Computed values

LDA gives tetragonal ordered AlP0.5As0.25Sb0.25 in P-42m a V/N of 22.5 Å³ per atom.

r2SCAN predicts that cubic MnZrF6 has a largest local magnetic moment (spin contribution) of 4.642 Bohr magnetons.

PBE gives a sheet of AuBr (-1% biaxial strain in its plane) a calculated electronic band gap of 2.04 eV.

PBE predicts that tetragonal Cd2CrMoO8 in I-4m2 (remark: doubtful) has a heat of formation of -1.64 eV/atom.